Calculated properties

Crystal	Space group	System	Theory	Remark	Result
BaRh2F12	P-1	sheet, 2 layers	rVV10	-	largest spin moment on one atom 1.003 μB
CuAgAsO₄	I4̄	-	r2SCAN+rVV10	-	largest spin moment on one atom 0.655 μB
Pb₂HgSr₄	R3̄m	lead-site indium, 1/8 substitution	r2SCAN	-	largest spin moment on one atom 0.260 μB
MoZnF₆	C2/m	-	LDA (VWN)	-	largest spin moment on one atom 1.237 μB
α-Gd₂NCl₃	-	-	PBEsol+SOC	doubtful	largest spin moment on one atom 6.739 μB; largest orbital moment on one atom, in size 0.022 μB
SnHfO₄	P4̄2₁m	tin-site gallium, 1/4 substitution	r2SCAN	-	largest spin moment on one atom 0.141 μB
NiSc₄CaO₈	R3m	-	PBEsol	-	largest spin moment on one atom 1.540 μB
(112̄0)-oriented NiF₃ surface	R3̄	d_slab = 4.8 Å	r2SCAN	-	largest spin moment on one atom 0.906 μB
(112̄0)-oriented VMnRbCl₆ surface	P312	d_slab = 6.3 Å	r2SCAN	-	largest spin moment on one atom 4.395 μB
Rb3CrH6	Fm-3m	(110) surface, 9.3 Å film	PBEsol	-	largest spin moment on one atom 2.251 μB
cinnabar CdTe	P3121	P substituting for Cd, 1 in 12	r2SCAN	-	largest spin moment on one atom 0.317 μB
orthorhombic CuGeO3	Pmma	sheet, 1 layer	LDA+U	not the ground state	largest spin moment on one atom 0.639 μB
InMnF3	C2/m	-	r2SCAN	not the ground state	largest spin moment on one atom 4.350 μB
MoAl₂Sr₃O₉	P3̄m1	neutral oxygen vacancy defect (next to 1 Al and 1 Mo), 45-atom host supercell	r2SCAN	doubtful	largest spin moment on one atom 0.476 μB
VZr₃S₈	R3̄m	nanosheet, layer count 2	HSEsol	-	largest spin moment on one atom 1.046 μB
(110)-oriented zircon-type VTmO₄ surface	-	d_slab = 7.5 Å	PBEsol	-	largest spin moment on one atom 1.872 μB
(001)-oriented Sn₂FeLiO₆ surface	C2/c	d_slab = 11.0 Å	TASK	not the ground state	largest spin moment on one atom 4.201 μB
YScAlN3	P3m1	Zn substituting for Al (site 1 of 2), 1 in 8	MS0	-	largest spin moment on one atom 0.083 μB
(010)-oriented Ga₂MnO₄ surface	C2/m	d_slab = 4.5 Å	HSE06	not the ground state	largest spin moment on one atom 4.445 μB
TiCr₂Ag₂Se₆	P3̄1m	-	r2SCAN	-	largest spin moment on one atom 3.055 μB
La2CoAlO6	R-3	(11-20) surface, 5.4 Å film	EV93	-	largest spin moment on one atom 1.652 μB
MoO2	-	(111) film, about 8 Å thick	HSE06	-	largest spin moment on one atom 1.438 μB
In₂MoNaF₆	P4/mmm	-	N12	-	largest spin moment on one atom 2.476 μB
LaMn3Ge2	P63/mmc	Cu substituting for Mn (7-fold site), 4.17% Cu	r2SCAN+rVV10	-	largest spin moment on one atom 3.756 μB
NiLi₂O₂	-	thin film exposing the (0001) face, ca. 10 Å thick	OFR2	-	largest spin moment on one atom 1.542 μB
MnSrF₆	R3̄m	-	LDA+U	-	largest spin moment on one atom 2.799 μB
ScNi4Cd	F-43m	Co substituting for Ni, 1 in 16	r2SCAN	doubtful: two programs disagree under PBEsol	largest spin moment on one atom 1.737 μB
Ta₂ZrMgO₈	P2	oxygen-site phosphorus (site 2 of 4), 1/16 substitution	HSE06	doubtful: differences from other cells or methods may come from unequal k-meshes, smearings or other settings	largest spin moment on one atom 0.424 μB
DySBr	Pmmn	-	rVV10	-	largest spin moment on one atom 4.841 μB
MnS₆F₂	C2/m	nanosheet, layer number N = 1	PBEsol+SOC	not the ground state	largest spin moment on one atom 4.476 μB; largest orbital moment on one atom, in size 0.001 μB
CrTa₃Se₈	P6̄m2	-	TASK	not the ground state	largest spin moment on one atom 3.234 μB
La₂Te₃MoO₁₂	Pnma	tellurium-site antimony (6-fold site), 1/12 substitution	PBEsol	doubtful: differences from other cells or methods may come from unequal k-meshes, smearings or other settings	largest spin moment on one atom 0.159 μB